Calculations on polar orthorhombic (Pca21) HfO2 with Y on 12.5% of the cation sites and compensating vacancies on 3.12% of the O sites, with the dopants filling adjacent cation planes in turn, normal to the polar phase's c axis (stress-free, Hf28Y4O62 cell, uniform polarization reversal through the tetragonal structure) with PBEsol (remark: a more distorted form of the stress-free polar phase is lower) yield a Ps along c (ΔP/2) of 41.6 μC cm⁻².

With r2SCAN+rVV10, we obtain for Ga-doped wurtzite ZnO with Ga on 12.5% of cation sites and charge-compensating vacancies on 6.25% of cation sites (unstressed, one Zn39Ga6O48 SQS, uniform polarity inversion across the flat-layer hexagonal state) a Ps along c (ΔP/2) of 80.4 μC cm⁻², a mean anion travel with respect to the cation sublattice of 1.166 Å and an average dynamical charge per anion along the switching path of -2.00 e.